Task: estimate the r2SCAN result for HfNiBC (Cmcm, No. 63) (remark: the magnetic order is undecided).
Answer: largest atomic moment 0.25 μB, magnetisation 0.09 T, size of the spin polarisation at Fermi level 11 % and lead of parallel spins over the best other order 2 meV per magnetic atom

Task: estimate the r2SCAN+rVV10 result for HoLuS3 (R3).
Answer: density 5.79 g/cm³

Task: estimate the r2SCAN result for MoRe₂Se₄ (molybdenum rhenium selenide) (P1̄, No. 2).
Answer: energy of formation -0.57 eV per atom

Q: What does PBE give for Li₃CaMnN₃ (lithium calcium manganese nitride) (R3̄, No. 148)?
A: The net moment is 0.00 μB per atom.

Q: What does r2SCAN give for LuW5B4 (Pmmm) (no spin)?
A: The energy of formation is -0.38 eV per atom.

As measured, VO (face-centred cubic, Fm-3m) has a formation enthalpy of -431.8 kJ/mol (298 K).
Q: What does r2SCAN+U+rVV10 give for vanadium(II) oxide (VO) (Pm3̄m, No. 221)?
A: The energy of formation is -1.85 eV per atom.

Q: What does r2SCAN+U give for MnFeRe₂O₈ (manganese iron rhenium oxide) (P1, No. 1)?
A: The net moment is 0.00 μB per atom.

Q: What does r2SCAN give for CuIrTeSe₃ (P2₁, No. 4)?
A: The density is 8.57 g/cm³ and the cohesive energy is 3.73 eV/atom.

Task: estimate the PBE result for intermetallic TmMg₃ (C2/m, No. 12).
Answer: bulk modulus 40 GPa

Measurements on AgAlSe2 (I-42d) find a density of 5.07 g/cm³ (chalcopyrite, X-ray).
Task: estimate the r2SCAN+rVV10 result for chalcopyrite silver aluminium diselenide.
Answer: density 5.01 g/cm³, energy above competing phases -40 meV/atom and cohesive energy 3.79 eV/atom

Q: What does r2SCAN give for TaMnFeBe (F-43m)?
A: The density is 9.82 g/cm³, the cohesive energy is 4.85 eV/atom and the states at Fermi level is 0.429 per eV per atom.

Task: estimate the r2SCAN+U result for Ag₃V₂F₁₄ (silver vanadium fluoride) (C2/m, No. 12).
Answer: energy of formation -2.23 eV per atom

Q: What does r2SCAN+U+V give for rutile-type iron difluoride (element: Fe)?
A: The mean U by linear response in r2SCAN is 5.74 eV and the mean V to the ligands by linear response in r2SCAN is 1.05 eV.

Task: estimate the r2SCAN, against HSE06's band edges result for Ta on Hf's site in HfGeO4 (I41/a).
Answer: defect's donor level, below the conduction-band bottom 1.77 eV, defect's acceptor level, above the valence-band top 5.92 eV and defect's deepest level, from the nearer band edge 1.77 eV

Q: What does r2SCAN+rVV10 give for Ta₃As₂O₁₀F (C2, No. 5)?
A: The volume is 13.9 Å³ per atom.

Q: What does PBE give for intermetallic Zr₂Ga (I4/mcm, No. 140)?
A: The net moment is 0.00 μB per atom.